Calculated properties

amorphous InGaZnO4 (cooled at 270 K/ps), O atom (bonded to 1 In and 2 Ga; to 1 In, 2 Ga and 1 Zn without the defect; 3.32 Å from the defect) at an O vacancy (charge 0; the missing O was bonded to 1 In, 1 Ga and 2 Zn; nearest metals Zn at 1.8 Å, Ga at 1.9 Å, In at 2.0 Å, Zn at 2.5 Å and Zn at 3.7 Å) / HSE06 on r2SCAN geometries (remark: such values missed their lab check; a learned potential made the glass) / oxygen-17 quadrupolar coupling C_Q 3.38 MHz
amorphous SiO2 with 4.1 OH per nm², tetrakis(ethylmethylamido)hafnium adsorbed on a full inhibitor layer of butylphosphonic acid (bound by BuPO3H2 + OH* → PC4H10O3* + H2O; 3.4 per nm²), less one molecule per cell,, 1.45 nm² cell / optB88-vdW//r2SCAN+rVV10 (remark: not checked against measurements; one patch of a glass that a learned potential made; the slab has a lower form) / adsorption energy for molecular (undissociated) adsorption, negative if favourable -2.12 eV
first transition state in the aqueous cleavage of the Si-N bond of Si(OH)3-NH2 (a cluster model of silicon nitride) by acid hydrolysis with H3O⁺, 2 further explicit waters, etchant at 1 mol/L, associative path; at this point: Si-O forms / B3LYP-D4/C-PCM / Si-N bond distance (bond to the leaving group) 1.836 Å / modulus of the imaginary frequency ω<sub>i</sub> 68 cm^-1 / internuclear distance of the nascent Si–O bond 2.838 Å / angle between the forming bond and the leaving-group bond 171 degrees
zinc oxide, C on the O site, charge state 0, 2 unpaired spins, defect concentration 1e20 cm⁻³ / r2SCAN + T-matrix and Boltzmann transport (remark: this method missed its lab check; leaves out scattering by the defect's spin or reorientation; the change in the bonds probably reaches beyond the atoms calculated) / average phonon-defect scattering rate at 1.5 THz 7.8 ns⁻¹ / average phonon-defect scattering rate at 2 THz 22 ns⁻¹ / average phonon-defect scattering rate at 3 THz 25 ns⁻¹ / average phonon-defect scattering rate at 4 THz 18 ns⁻¹
CaNi<sub>2</sub>As<sub>2</sub> [I4/mmm, No. 139], geometry optimized at the r²SCAN level / r2SCAN with spin–orbit coupling + Boltzmann transport with a constant mean free path (remark: not checked against measurements) / orbital contribution to the transverse MR ratio (3-axis avg., B·λ = 100 T·nm) 0.70 % / orbital contribution to the transverse MR ratio (3-axis avg., B·λ = 1000 T·nm) 22 % / orbital Δρ/ρ (B ∥ I, three-axis average, Bℓ = 100 T nm) 0.17 % / orbital Δρ/ρ (B ∥ I, three-axis average, Bℓ = 1000 T nm) 6.6 %
4H-silicon carbide [P6<sub>3</sub>mc, No. 186], Nb on the Si site, 4H polytype, charge +1, on the Si site with 4 C at 1.88 to 1.89 Å, atom: C with 3 Si at 1.88 to 1.89 Å and 1 Nb at 2.02 Å, 2.0 Å from the defect / HSE06 ΔSCF on r2SCAN geometries (remark: such values missed their lab check) / C 1s BE shift referenced to the same crystallographic site in the pristine host 0.30 eV / C 1s core-level shift with respect to the site-averaged pristine bulk value 0.28 eV
alpha-alumina [R-3c, No. 167], F on the O site, charge 0, spin 1/2, about C2 symmetry, nucleus: Al with 6 O at 1.82 to 1.99 Å, 2.76 Å from the atom with the most spin, mean of 2 alike / r2SCAN on HSE06 geometries (remark: this charge is never the stable one) / quadrupole coupling constant C<sub>Q</sub>(²⁷Al) -3.43 MHz / Voronoi atomic spin population ρ 0.009 electrons
La/Sc co-substituted Sr<sub>2</sub>TiO<sub>4</sub> (Ruddlesden-Popper phase, 2 La replacing Sr and 2 Sc replacing Ti in 4 f.u.), lowest arrangement found, stress-free, space group Pc, the ideal Ruddlesden-Popper cell's axes a ≤ b, single domain at 0 K and fixed strain / r2SCAN+rVV10 with PBEsol's Born charges and ε∞ (remark: this method missed its lab check) / effective dielectric constant along the b axis over a ±1 MV/cm field range 29.0 / polarization change ΔP along b under a field of 1 MV/cm applied in the stiffer sense 2.47 μC/cm2 / ESD at 1 MV/cm along b (stiffer bias polarity) 1.23 J/cm³ / field-induced polarization at 1 MV/cm along b in the softer sense 2.49 μC/cm2 / charged energy density for a b-axis field of 1 MV/cm with the dielectrically softer polarity 1.25 J/cm³
adsorbate-free W(110), F atom (bonded to 2 W of the surface) of adsorbed atomic F, adsorption density 0.88 nm⁻² / r2SCAN ΔSCF on r2SCAN+rVV10 geometries (remark: its lab check passed, but had no case like this) / F 1s XPS peak position on a Fermi-referenced binding-energy scale calibrated with one measured line 684.23 eV
α-antimony telluride, Zn on the Sb site / HSE06 hybrid DFT / distance between Zn and its nearest neighbor Te in the -1 charge state 2.66 Å / off-center displacement of Zn (charge state -1) 0.67 Å
the reaction SiClI2* → SiI2* + Cl* on Si-terminated TiSi(210) (axes b < c < a) / harmonic transition-state theory on RPBE//rev-vdW-DF2 (remark: a bond is so stretched that an adsorbate may be little more than its pieces; only an estimate, as no saddle converged) / 300 °C reverse rate constant per site at unit coverages, log10(k/s⁻¹) 10.4
the aqueous cleavage of the Si-Si bond of SiH2(OH)-SiH2BH3⁻ (a cluster model of boron-doped silicon) by OH⁻, 3 further explicit waters, etchant at 1 mol/L, associative path / ωB97M-V/C-PCM//B3LYP-D4 (remark: this method missed its lab check; continuum solvation is poor at so high a charge) / G<sub>rel</sub> of the product complex (25 °C, reference: infinitely separated reactants) -111.8 kJ mol⁻¹